DFT results

bare m-ZrO2(-111) surface, F atom (bonded to H, and to Zr of the surface; donating an H bond to O) of intact adsorbed HF, coverage 0.75 × 10¹⁴ cm⁻² by PBEsol ΔSCF on r2SCAN+rVV10 geometries (remark: not checked against measurements; at best metastable, as a reacted form is lower) => F 1s core-electron binding energy shift (ΔCEBE) relative to F bound to H in an isolated HF molecule -3.36 eV
hydroxyl-covered monoclinic HfO2(-111) with OH densities of 2.3 nm⁻² (terminal) and 2.3 nm⁻² (bridging), F atom (bonded to C; F-C 1.36 Å; one of 4 alike) of intact adsorbed hexafluorobutadiene, coverage 0.76 × 10¹⁴ cm⁻² by HSE06 ΔSCF on r2SCAN+rVV10 geometries (remark: not checked against measurements; a bond of the surface opens) => EB(F 1s) minus mean EB of the 4 F bonded to C in gaseous C4F6 -2.60 eV
amorphous Al2O3 with 7.2 F per nm², F atom (in CF; bonded to C) of reacted CF2 (split into CF (on Al and O) and F (on Al)), coverage 0.90 per nm² by PBEsol ΔSCF on r2SCAN+rVV10 geometries (remark: not checked against measurements; one small patch, and a learned potential made the glass; the surface is metastable, as it has a lower form; other products may be lower) => F 1s core-electron binding energy shift (ΔCEBE) relative to F bound to C in an isolated CF2 molecule -1.71 eV